compound & space group & case & method & calculated band-gap energy [eV] \\
\hline
tetragonal PdPtAgGa & No. 139 & biaxial ε$_∥$ = -1%, (001) plane & hybrid DFT (HSE06) & 0.0 \\